{"formula": "LiCN4H2O", "sg": "P-1, #2", "case": "two-dimensional structure, 1L nanosheet", "xc": "HSE12", "computed VBM–CBM gap [eV]": 5.91}
{"formula": "strontium iridium copper silicide Sr2Ir2CuSi3", "sg": "Amm2, #38", "case": "(010) face, thickness t = 10.5 Å", "xc": "r2SCAN meta-GGA", "computed VBM–CBM gap [eV]": 0.00}
{"formula": "(100) CS3Y4 surface", "sg": "I4/mmm, #139", "case": "thickness t = 8.1 Å", "xc": "HSE06 hybrid DFT", "computed VBM–CBM gap [eV]": 0.00}
{"formula": "TlHBr2", "sg": "I4/mcm", "case": "(100) surface, 3.7 Å film", "xc": "HSE06 hybrid DFT", "computed VBM–CBM gap [eV]": 4.02}
{"formula": "zirconium tantalum selenide Zr2TaSe6", "sg": "C2/m, #12", "xc": "HSE06+D3(BJ)", "computed VBM–CBM gap [eV]": 0.00}
{"formula": "MgHgZn2Se4", "sg": "I-42m", "xc": "HSE06 hybrid DFT", "computed VBM–CBM gap [eV]": 1.93}
{"formula": "titanium ruthenium cobalt silicide Ti2RuCoSi2", "sg": "Pmn21, #31", "xc": "HSEsol", "computed VBM–CBM gap [eV]": 0.00}
{"formula": "Ca3STe2", "sg": "P-3m1", "case": "(11-20) surface, 8.6 Å film", "xc": "HSE06 hybrid DFT", "computed VBM–CBM gap [eV]": 2.73}
{"formula": "(100) intermetallic ScTiIr surface", "sg": "Pnma, #62", "case": "thickness t = 9.7 Å", "xc": "r2SCAN+SOC", "computed VBM–CBM gap [eV]": 0.00}
{"formula": "(010) PSc3Te surface", "sg": "P21/m, #11", "case": "thickness t = 5.8 Å", "xc": "HISS+SOC", "computed VBM–CBM gap [eV]": 0.00}
{"formula": "(110) PRbS3 surface", "sg": "Immm, #71", "case": "thickness t = 16.1 Å", "xc": "r2SCAN meta-GGA", "computed VBM–CBM gap [eV]": 2.20}
{"formula": "(010) Al2As4Ga3P surface", "sg": "Cm, #8", "case": "thickness t = 8.0 Å", "xc": "HSE06 hybrid DFT", "computed VBM–CBM gap [eV]": 1.77}